* orthorhombic SnPbHg2S4 (Cmmm, No. 65): SevenNet-0 (machine-learned potential) (remark: doubtful: the cell and its end members may not have kept one structure) energy of mixing from Pb3SnS4 and Hg3SnS4 in the Cmmm structure 30.07 meV/atom